1. BiGaO3 (bismuth gallium oxide) in Pm: r²SCAN enthalpy of formation -1.7 eV atom⁻¹
2. Y2IrGe2 (yttrium iridium germanide) in C2/m: r²SCAN enthalpy of formation -1.0 eV atom⁻¹
3. calcium fluosilicate in Fm-3m: r²SCAN+rVV10 modulus of rigidity 29 GPa, Young's modulus E 77 GPa
4. Cd2PbAs2 in P-3m1: r²SCAN+rVV10 density 7.74 g/cm³, energy relative to the most stable decomposition products -29 meV/atom, atomization energy per atom 2.54 eV atom⁻¹, N(EF) 0.01 per eV per atom
5. YMnAlSi2 (yttrium manganese aluminum silicide) in P-3m1: r²SCAN magnetization M 0.0 Bohr magnetons per atom
6. Fr6Te2S in Pnma: r²SCAN+rVV10 volume 49 Å3/atom
7. GaGeBi2 in P-3m1: r²SCAN+rVV10 density 7.73 g/cm³, energy relative to the most stable decomposition products 60 meV/atom, atomization energy per atom 2.99 eV atom⁻¹, N(EF) 0.17 per eV per atom
8. Ta3SiBi2 in C2: r²SCAN+rVV10 enthalpy of formation -0.2 eV atom⁻¹
9. RuOs2O6 in P42/mnm: r²SCAN modulus of rigidity 107 GPa, Young's modulus E 286 GPa
10. Nb2ReCoB3 (niobium rhenium cobalt boride) in Cmcm, (131) face: r²SCAN surface energy 3.0 J m⁻²
11. chalcopyrite BeCN2: r²SCAN density 3.34 g/cm³, energy relative to the most stable decomposition products 130 meV/atom, atomization energy per atom 5.71 eV atom⁻¹
12. V-Cr-Al compound V2CrAl in F-43m: r²SCAN density 5.30 g/cm³, energy relative to the most stable decomposition products 73 meV/atom, atomization energy per atom 4.26 eV atom⁻¹, N(EF) 0.59 per eV per atom
13. Co2Ni4Ge3 (cobalt nickel germanide) in Pnma: r²SCAN enthalpy of formation -0.2 eV atom⁻¹
14. CaNi2H2 (calcium nickel hydride) in I4/mmm: r²SCAN volume 11 Å3/atom
15. Lu2B4O9 in P-1: r²SCAN clamped-ion permittivity ε∞ computed with the r2SCAN functional 3.43
16. Cs3PrN2 (cesium praseodymium nitride) in C2/m: r²SCAN volume 64 Å3/atom
17. Co3Ag3Sb4 in P1: r²SCAN+rVV10 volume 18 Å3/atom
18. Au3IrOF4 in P1: r²SCAN (remark: the magnetic order is undecided) largest local moment 0.64 μ_B, saturation magnetisation μ_0M_s 0.04 T, Fermi-level spin polarization magnitude 18 %, ferromagnetic stabilization energy relative to the lowest competing magnetic order -3 meV per magnetic atom
19. Au2IrWSe6 (gold iridium tungsten selenide) in P21: r²SCAN+rVV10 calculated min. direct gap 0.34 eV
20. half-Heusler yttrium platinum antimonide: r²SCAN+rVV10 magnetization M 0.0 Bohr magnetons per atom
21. Hf2GaSb3 (hafnium gallium antimonide) in P-4m2: a learned potential, Reuss's bound at 300 K, on a structure that the potential relaxed and DFT didn't Reuss-averaged bulk modulus BR at 300 K (ML potential) 99.4 GPa
22. cobalt monoboride in Cmcm: r²SCAN enthalpy of formation -0.3 eV atom⁻¹
23. RhZrSbSe5 in P-1: r²SCAN+rVV10 density 5.79 g/cm³, energy relative to the most stable decomposition products 134 meV/atom, atomization energy per atom 4.27 eV atom⁻¹
24. SrSnNbN3 in Pcca: r²SCAN density 5.77 g/cm³, energy relative to the most stable decomposition products 9 meV/atom, atomization energy per atom 5.19 eV atom⁻¹